Computed values

Crystal, Case, Method, Remark, Mean energy of the minority-spin Sb p level in the conduction band (above the valence band edge) [eV], Bottom of the minority-spin Sb p level in the conduction band (above the valence band edge) [eV], Top of the minority-spin Sb p level in the conduction band (above the valence band edge) [eV], Filling of the minority-spin Sb p level in the conduction band [%], Share on Sb of the minority-spin Sb p level in the conduction band [%]
MgZnO2 (Pmc21) with Sb on 12.5% of the Zn sites (2.6×10²¹ cm⁻³), "ordered alloy, periodic array of neutral dopants, at the undoped r2SCAN lattice, site symmetry m, no spin-orbit coupling", LAK on r²SCAN geometries, "not checked against measurements; the host is distorted throughout the cell; another form is close in energy, and other methods may prefer it", 5.09, 4.07, 6.78, 0.0, 42